## W6Ni7 in R-3m
r2SCAN results
density of states within about 0.4 eV of the Fermi level: 1.024 states/eV per atom

## TaNb2Ni2Al7 in Cm, biaxially strained by +2% in the (100) plane
PBEsol results
density of states within about 0.4 eV of the Fermi level: 0.640 states/eV per atom
energy relative to the unstrained cell: 10.39 meV/atom
mean in-plane stress, positive in tension: 5.444 GPa